Simulation summary

formula, symmetry, case, method, theoretical band gap [eV]
Zr5Ru3, P4/mmm, -2.25% axial strain in the [110] direction, DFT (LDA), 0.0
ordered AuAlSe0.5S1.5, Cm, at the lattice parameters of Au2Ga2SeS3, DD-PBE0, 3.3